{"formula": "zinc-blende gallium monophosphide", "sg": "F-43m", "case": "Si–vacancy complex (Si_{Ga}–V_{P}), charge 0, atom: P with 1 Si at 2.32 Å and 3 Ga at 2.36 to 2.38 Å, 2.3 Å from the defect", "xc": "PBEsol ΔSCF on r2SCAN geometries", "remark": "such values missed their lab check, which had only other elements; one k-point can split like atoms by about 0.3 eV", "P 2p core-level shift relative to the perfect crystal [eV]": 0.06}
{"formula": "4H-SiC", "sg": "P63mc", "case": "Ge on Si's site next to P on Si's site, 4H polytype, charge +1, on the Si site with 4 C at 1.89 to 1.90 Å and the Si site with 4 C at 1.88 to 1.89 Å, atom: P with 4 C at 1.81 to 1.82 Å, part of the defect", "xc": "PBEsol ΔSCF on r2SCAN geometries", "remark": "such values missed their lab check, which had only other elements", "P 2p core-level binding energy shift relative to substitutional P on the Si site in charge state +1 [eV]": -0.02}
{"formula": "zinc-blende indium monophosphide", "case": "Cd–H complex (Cd_{In}–H_{i}), charge 0, atom: P with 1 H at 1.41 Å and 3 In at 2.57 Å, 1.4 Å from the defect", "xc": "PBEsol ΔSCF on r2SCAN geometries", "remark": "such values missed their lab check, which had only other elements; one k-point can split like atoms by about 0.3 eV", "P 2p core-level shift relative to the perfect crystal [eV]": 0.53}
{"formula": "zircon-type hafnium(IV) silicate", "case": "P–vacancy complex (P_{Si}–V_{O}), charge -3, atom: P with 1 O at 1.71 Å and 2 Hf at 2.42 to 2.56 Å, part of the defect", "xc": "r2SCAN ΔSCF", "remark": "such values missed their lab check, which had only other elements", "P 2p core-level binding energy shift relative to substitutional P on the Si site in charge state +1 [eV]": -7.80, "initial-state term of ΔEB(P 2p) (reference: P on the Si site, defect charge +1) [eV]": -6.43, "P 2p XPS shift due to final-state effects (referenced to phosphorus substituting for silicon in the +1 charge state) [eV]": -1.37}